{"compound": "trigonal elemental selenium", "method": "r2SCAN meta-GGA", "direction-averaged hole mass m_h (harmonic mean) [m_e]": 0.493, "experiment": "hole mass = 1.4 m_e (trigonal, density-of-states)"}
{"compound": "InLiCs2Cl4", "space_group": "No. 99", "method": "GGA-PBEsol", "direction-averaged hole mass m_h (harmonic mean) [m_e]": 2.871}
{"compound": "Cd2Hg2Cl3I5", "space_group": "Pmm2", "method": "PBE+D3(BJ)", "direction-averaged hole mass m_h (harmonic mean) [m_e]": 0.790}
{"compound": "AlScBi2O6", "space_group": "No. 123", "system": "under 16 GPa pressure", "method": "GGA-PBE", "remark": "doubtful", "direction-averaged hole mass m_h (harmonic mean) [m_e]": 1.327}
{"compound": "GaLaB2O6", "space_group": "No. 146", "method": "r²SCAN+rVV10", "remark": "doubtful", "direction-averaged hole mass m_h (harmonic mean) [m_e]": 4.764}
{"compound": "WSnO5", "space_group": "No. 31", "method": "GGA-PBE", "direction-averaged hole mass m_h (harmonic mean) [m_e]": 2.396}
{"compound": "Bi2Sb4Te9", "system": "isolated sheet, -1% in-plane biaxial strain", "method": "rSCAN", "direction-averaged hole mass m_h (harmonic mean) [m_e]": 0.565}
{"compound": "SnCO4", "space_group": "No. 82", "method": "revPBE", "remark": "doubtful", "direction-averaged hole mass m_h (harmonic mean) [m_e]": 3.443}